First-principles data

Formula; Symmetry; System; Functional; Lowest optical phonon at the zone centre (negative if imaginary) [cm⁻¹]
ZnSnAs₂; #115; lattice fixed to that of ZnSnP₂; GGA-PBE; 34.89
Mg₂CdZnTe₄; #6; -; PET-OMat-S (machine-learned potential); 31.47
In₂Ga₂AlSb₅; #160; (0001) plane strained biaxially by -0.75%; GGA-PBE; 26.92
Rb₂NiTe₂; #71; under +4.5% shear between [100] and [010]; LDA; 42.38
TiNiSi2; P4/mmm; -; GGA-PBE; 46.85
Mg2STe; P3m1; -; PBE+D3(BJ); 59.16
ordered Hf₀.₅Zr₀.₅Se₂; -; 2D form, εxx = +3%, other strain components zero, x ∥ shortest lattice vector; PET-MAD-S 1.6 (machine-learned potential); 55.37
LiFeP; #129; under uniaxial strain of -3% in the [001] direction; GGA-PBEsol; 251.5